With DD-PBE0, we obtain for YSCl (Pmmn) a theoretical band gap of 4.6 eV.

With r2SCAN+SOC, we obtain for AgCuIn2Se4 (I-4, #82) (P = 4 GPa) an average volume per atom of 25 Å^3/atom.